Calculated properties

formula, case, method, remark, thermodynamic threshold energy at 0 K [eV]
"dissociative electron ionisation of an isolated PtOF₂ molecule giving neutral PtOF, F⁺ and 2 outgoing electrons", -, CCSD(T)//ωB97X-D3(BJ), not checked against measurements; a ground state's spin is unsure, 19.99
loss of H⁻ from CH₂Br on gas-phase electron attachment to leave neutral CHBr, -, ωB97M-V//ωB97X-D3(BJ), not checked against measurements; a ground state's spin is unsure, 3.58
S⁻ formation from gas-phase SiS by electron attachment with loss of atomic Si, -, CCSD(T)//ωB97X-D3(BJ), not checked against measurements, 4.18
"dissociative electron ionisation of an isolated C₂F₅CH₂OH molecule giving neutral CF₃CF₂CHOH, H⁺ and 2 outgoing electrons", "parent molecule: 2,2,3,3,3-pentafluoro-1-propanol", r2SCAN-D4//ωB97X-D3(BJ), -, 17.37
the gas-phase dissociative electron attachment e⁻ + SiMe2(SiMe3) → SiMe2⁻ + SiMe3, -, ωB97M-V//ωB97X-D3(BJ), not checked against measurements, 1.94
gas-phase dissociative ionization e⁻ + Ga(allyl)Me2 → Ga(allyl)Me⁺ + CH3 + 2 e⁻, -, PBE0-D3(BJ)//ωB97X-D3(BJ), not checked against measurements, 9.00
gas-phase ion-pair formation e⁻ + ReO2(NMe2) → ReO2⁻ + NMe2⁺ + e⁻, -, B2GP-PLYP-D3(BJ)//ωB97X-D3(BJ), "not checked against measurements; a ground state's spin is unsure; the ion is taken intact, though it has a lower isomer", 11.09
the gas-phase dissociative ionization e⁻ + InMe2(O2CH) → InMe2⁺ + O2CH + 2 e⁻, -, PBE0-D3(BJ)//ωB97X-D3(BJ), not checked against measurements, 10.27
reaction VOF₃(g) + e⁻ → VF₃⁻(g) + O(g), -, B2GP-PLYP-D3(BJ)//ωB97X-D3(BJ), not checked against measurements, 4.47
dipolar dissociation (DD) channel e⁻ + SOF₂ → F⁻ + [SOF]⁺ + e⁻ (gas phase), -, ωB97M-V//ωB97X-D3(BJ), not checked against measurements, 10.42
gas-phase dissociative electron attachment e⁻ + SbHMe2 → SbHMe⁻ + CH3, -, PBE0-D3(BJ)//ωB97X-D3(BJ), not checked against measurements, 1.39
gas-phase dissociative electron attachment e⁻ + PO(OMe) → P(OMe)⁻ + O, -, PBE0-D3(BJ)//ωB97X-D3(BJ), not checked against measurements, 6.25
reaction Mo(OH)₂(g) + e⁻ → Mo(OH)⁺(g) + OH⁻(g) + e⁻, -, r2SCAN-D4//ωB97X-D3(BJ), not checked against measurements, 10.34
the gas-phase dissociative electron attachment e⁻ + Rh(MeCp)(C2H4) → Rh(C2H4) + MeCp⁻, -, PBE0-D3(BJ)//ωB97X-D3(BJ), not checked against measurements, 1.59
gas-phase ion-pair formation e⁻ + AlMe2(NH2) → AlMe(NH2)⁺ + CH3⁻ + e⁻, -, B2GP-PLYP-D3(BJ)//ωB97X-D3(BJ), not checked against measurements, 9.91
gas-phase ion-pair formation e⁻ + SiF2(OtBu) → SiF2⁻ + OtBu⁺ (rearranged) + e⁻, -, PBE0-D3(BJ)//ωB97X-D3(BJ), not checked against measurements, 8.41